| formula | space group | theory | remark | bulk modulus [GPa] | measured |
|---|---|---|---|---|---|
| monoclinic intermetallic BaCaPdAg | C2 | PBEsol | - | 37 | - |
| monoclinic intermetallic Sc8PdCu2 | C2/m | PBEsol | - | 77 | - |
| cubic intermetallic HfAgCuIn | F-43m | PET-OMAD-S (machine-learned potential) | - | 120 | - |
| trigonal intermetallic Fe3Co2PtNi6 | P3m1 | EAM (force field) | - | 163 | - |
| TiTaMo2 | Cmcm | PET-OMAD-S (machine-learned potential) | - | 186 | - |
| rhombohedral Ti2FeCoSb2 (titanium iron cobalt antimonide) | R3m | r²SCAN | doubtful | 129 | - |
| tetragonal intermetallic TaNb8 | I4/mmm | PBEsol | - | 185 | - |
| tetragonal intermetallic LaYMg2Cd4 | P4/mmm | HSE06 | - | 53 | - |
| Ti2CrSi2 | P4/mbm | PBEsol | - | 176 | - |
| CaPtAl3 | Fmm2 | PBEsol | - | 84 | - |
| cubic Ti6AlSnC2 (titanium aluminum tin carbide) | Fm-3m | PBEsol | - | 163 | - |
| tetragonal Mg2HgZnS4 (magnesium mercury zinc sulfide) | I-42m | WC | - | 64 | - |
| rhombohedral intermetallic BaSrIrGa | R3m | PBEsol | - | 24 | - |
| monoclinic SrRuP2O8 | C2/m | PBEsol | - | 75 | - |
| orthorhombic intermetallic ZrTi2MoZn2 | Cmmm | HSE06 | - | 123 | - |
| Y4Ga2Sn3Ge | Cm | r²SCAN | - | 70 | - |
| zinc-blende CdS | F-43m | r²SCAN | - | 61 | CdS (P63mc): bulk modulus = 59 GPa |
| tetragonal intermetallic V3Mo4 | I4/mmm | MACE-MPA-0 (machine-learned potential) | - | 279 | - |
| Nb4CoIr3Pb4 | P-43m | r²SCAN | - | 166 | - |
| monoclinic Bi2Sb2STe5 | Cm | SevenNet-l3i5+D3(BJ) (machine-learned potential) | - | 36 | - |
| rhombohedral intermetallic Rh4Co | R-3m | PBEsol | - | 278 | - |
| In2Cu2Sn | C2/c | PET-MAD-S 1.6 (machine-learned potential) | - | 72 | - |
| triclinic intermetallic Fe4PdNi7 | P-1 | PET-OMat-S (machine-learned potential) | - | 169 | - |
| tetragonal intermetallic FeCoPt4Ni4 | P4mm | PET-OMat-S (machine-learned potential) | - | 194 | - |
| trigonal intermetallic Sr6NiPt | P312 | r²SCAN | - | 20 | - |
| orthorhombic intermetallic SrRhZn | Pnma | PET-OMat-S (machine-learned potential) | - | 62 | - |
| tetragonal Ag2CuSbSe4 | I-42m | PBEsol | - | 60 | - |
| hexagonal Hf6VSb2 (hafnium vanadium antimonide) | P-62m | MACE-MPA-0 (machine-learned potential) | - | 103 | - |
| tetragonal LiAgAlGaS4 | I-4 | r²SCAN | - | 57 | - |
| monoclinic Cd3HgS3Se | Cm | MACE-MPA-0 (machine-learned potential) | - | 47 | - |
| orthorhombic intermetallic LuNiIn2 | Cmcm | MACE-MPA-0 (machine-learned potential) | - | 78 | - |
| orthorhombic intermetallic TiMn2Pt3 | Cmmm | PBEsol | not the ground state | 185 | - |